Calculated properties

When La3AuCu2 in P4/mmm is calculated with PET-OMAD-S (machine-learned potential) (remark: without LO-TO splitting), the highest phonon wavenumber at q = 0 (without LO–TO splitting) is 113 cm⁻¹. We ran PBEsol on Ga2BSb3 in No. 156 (remark: without LO-TO splitting) and found that its highest phonon wavenumber at q = 0 (without LO–TO splitting) is 543 cm⁻¹. We ran rVV10 on TaMoSSe3 in No. 156 (remark: without LO-TO splitting) and found that its highest phonon wavenumber at q = 0 (without LO–TO splitting) is 394 cm⁻¹. We ran PET-OMat-S (machine-learned potential) on Pt3Rh in No. 221 (remark: without LO-TO splitting) and found that its highest phonon wavenumber at q = 0 (without LO–TO splitting) is 194 cm⁻¹. When magnesium gallium selenide in No. 111 is calculated with HSE06 (remark: without LO-TO splitting), the highest phonon wavenumber at q = 0 (without LO–TO splitting) is 295 cm⁻¹. When Mg6Hf2ZrIn3 in No. 12 (under an applied pressure of 8 GPa) is calculated with MACE-MPA-0 (machine-learned potential) (remark: without LO-TO splitting), the highest phonon wavenumber at q = 0 (without LO–TO splitting) is 283 cm⁻¹. When Zn6SSe5 in No. 156 is calculated with PBEsol (remark: without LO-TO splitting), the highest phonon wavenumber at q = 0 (without LO–TO splitting) is 317 cm⁻¹. We ran MACE-MPA-0 (machine-learned potential) on LaFe2C2 in No. 139 (+4.5% (001) biaxial strain) (remark: without LO-TO splitting) and found that its highest phonon wavenumber at q = 0 (without LO–TO splitting) is 558 cm⁻¹. When Ge3SiC4 in No. 6 is calculated with r2SCAN (remark: without LO-TO splitting), the highest phonon wavenumber at q = 0 (without LO–TO splitting) is 1063 cm⁻¹. We ran PET-MAD-S 1.6 (machine-learned potential) on Rh2PtCu3 in No. 38 (sheared by +4.5% between the [100] and [010] axes) (remark: without LO-TO splitting) and found that its highest phonon wavenumber at q = 0 (without LO–TO splitting) is 243 cm⁻¹. When Sc2Si in No. 194 is calculated with r2SCAN (remark: without LO-TO splitting), the highest phonon wavenumber at q = 0 (without LO–TO splitting) is 327 cm⁻¹. When GaAl3BP5 in No. 160 is calculated with r2SCAN (remark: without LO-TO splitting), the highest phonon wavenumber at q = 0 (without LO–TO splitting) is 725 cm⁻¹.